Computed values

cubic Y2O3 in Ia-3, V_O–V_O center, charge +1, spin 1/2, about C2 symmetry by r²SCAN on HSE06 geometries → summed spin population Σρ(O) 0.17 electrons, summed spin population Σρ(Y) 0.83 electrons
adsorbed BOC(CH3)(CHC(CH3)(O)) on Cu(111) by rev-vdW-DF2 → sum of net atomic Bader charges over the adsorbate -0.07 e, work function change upon adsorption at one adsorbate per 0.9 nm² -1.35 eV, largest harmonic frequency of the adsorbed species 3092 cm^-1
layer of F adatoms on the (111) surface of Pt, 1.29 nm² cell by rev-vdW-DF2 → φ (coverage 0.8 nm⁻²) 6.28 eV, average net Bader charge on each adsorbate at 0.8 nm^-2 -0.55 e, φ (coverage 2.3 nm⁻²) 6.89 eV, average net Bader charge on each adsorbate at 2.3 nm^-2 -0.53 e, φ (coverage 4.7 nm⁻²) 7.41 eV, average net Bader charge on each adsorbate at 4.7 nm^-2 -0.52 e
reaction H2O2 + Si(SiH3)4 → H2O + Si(SiH3)3(OSiH3) in aqueous solution, undissociated molecules at 1 mol/L in pure water, no explicit solvent by r²SCAN-D4/SMD//B3LYP-D4 (remark: checked against only a few measurements) → reaction free energy at 25 °C -451.6 kJ mol⁻¹
bare Cu(111) versus methylated amorphous SiO2 (a model of SiOCH), with 2.8 Si-CH3 and 1.4 OH per nm², initial uptake of bis(ethylcyclopentadienyl)ruthenium after the inhibitor (dimethylamino)dimethyl(3,3,3-trifluoropropyl)silane (100 Pa; a full layer wherever it stays), precursor at 10 Pa by transition-state theory on r²SCAN+rVV10 (no better than guessing on published processes) (remark: this method missed its lab check on sticking probabilities; first steps on ideal surfaces, not a film's selectivity; one patch of a glass that a learned potential made; the slab may have a lower form; this approach missed its lab check on selectivity; uptake on Cu(111) may be too high; uptake on SiOCH may be too high) → log10 of the uptake rate ratio of Cu(111) to SiOCH at 250 °C 20.8, log10 of the uptake rate ratio of Cu(111) to SiOCH at 350 °C 17.1
SnTa3S6 in P63/mcm, r2SCAN structure by HSE06 + Boltzmann transport with a constant mean free path (remark: not checked against measurements) → transverse orbital magnetoresistance ratio averaged over three axes for field times mean free path of 100 T nm 2.6 %, transverse orbital magnetoresistance ratio averaged over three axes for field times mean free path of 1000 T nm 53 %, longitudinal orbital MR (three-axis average, field × mean free path = 100 T nm) 0.050 %, longitudinal orbital MR (three-axis average, field × mean free path = 1000 T nm) 0.32 %
PH3 on CH3-passivated amorphous SiO2 with 4.1 Si-bound CH3 groups per square nanometre, coverage 0.69 per nm², intact by RPBE-D3//r²SCAN+rVV10 (remark: not checked against measurements; one small patch, and a learned potential made the glass) → adsorption energy, negative when adsorption is favourable -0.32 eV
(001)-oriented anatase TiO2 after surface hydroxylation (4.7 × 10¹⁴ terminal OH groups/cm²), C atom (in C4H13N2OTi; bonded to 3 H and N; one of 4 alike) of the adsorbed product of the step O-Ti(NMe2)3* + H2O → O-Ti(NMe2)2(OH)* + HNMe2 (earlier: Ti(NMe2)4 binds at O-H and loses NMe2 as HNMe2), coverage 0.78 per nm² by r²SCAN ΔSCF on r²SCAN+rVV10 geometries (remark: its lab check passed, but had no case like this; the real surface's full reconstruction is left out; the product may have lower forms) → C 1s binding energy (referenced to the vacuum level of the adsorbate-free surface, calibrated to one measured line) 290.80 eV